Calculated properties

Compound  Space group  System  measured  Theory  Theoretical widest gap near the Fermi level [eV]  Theoretical gap between filled and empty levels [eV]  Net spin moment of the cell [μB]  Largest spin moment on one atom [μB]
galena (PbS)  Fm-3m  Ni substituting for Pb, 1 in 16  undoped PbS (cubic, Fm-3m): band gap = 0.41 eV (298 K)  HSE06  0.966  0.966  2  1.570